Computed values

PdAl₃(11-1) slab (#11); r²SCAN; E_surf: 1.07 J m-2